Task: estimate the r2SCAN+rVV10 result for one V atom on free-standing graphene with a Stone-Wales defect (at the relaxed adatom position).
Answer: Bader charge of V 1.05 e, Hirshfeld spin population of V, N↑ − N↓ 2.75 μ_B, total spin moment M_tot 3 μ_B and shortest V–C interatomic distance 2.02 Å